bixbyite In2O3 (Ia-3), C on O's site next to Ga on In's site, charge +3, spin 1/2, on the In site with 6 O at a mean 2.19 Å, about C1 symmetry, nucleus: In with 5 O at 2.08 to 2.29 Å, 6.24 Å from the atom with the most spin | r2SCAN on HSE06 geometries (remark: probably depends on the cell's size; the isotropic part lacks core polarization) | ¹¹⁵In isotropic hyperfine constant: 267 MHz | b(¹¹⁵In) (A∥ = a + 2b): 1.46 MHz